Computed values

## clean GaN(10-10) (ε<sub>∥</sub> = +3.0%), neutral In atom on Ga's site, periodic surface cell, 1.40 nm²
r²SCAN+rVV10 results
mean length of the In atom's bonds to the host (in the top atomic layer): 2.09 Å
mean length of the In atom's bonds to the host (in the second atomic layer): 2.14 Å
mean length of the In atom's bonds to the host (in the third atomic layer): 2.15 Å
mean length of the In atom's bonds to the host (in the fourth atomic layer): 2.13 Å
mean length of the In atom's bonds to the host (in the sixth atomic layer): 2.13 Å

## Cl-covered Ge(001)-2×1, neutral In atom on Ge's site, 1.28 nm² cell
r²SCAN+rVV10 results
mean length of the In atom's bonds to the host (in the sixth atomic layer): 2.56 Å
mean length of the In atom's bonds to the host (in the ninth atomic layer): 2.56 Å
mean length of the In atom's bonds to the host (in the top atomic layer, without that site's Cl): 2.61 Å